Calculated properties

BBa<sub>3</sub>O<sub>3</sub>P in P6<sub>3</sub>/mmc, #194, point defect Ge<sub>P</sub>, 1 of 6 replaced
functional: DFT-LDA
computed widest DOS gap near the Fermi level E<sub>F</sub>: 0.968 eV
computed ε(lowest unoccupied) − ε(highest occupied): 0.000 eV